First-principles data

crystal	symmetry	case	theory	result
intermetallic LiPdAl2	Fm-3m, #225	Ag at the Li position (AgLi), substitution level 1/8	r2SCAN	DOS near E_F (about ±0.4 eV) 0.204 states/eV per atom
HfZrV2S8	C2/m	-	PBE	magnetization M 0.17 μB/atom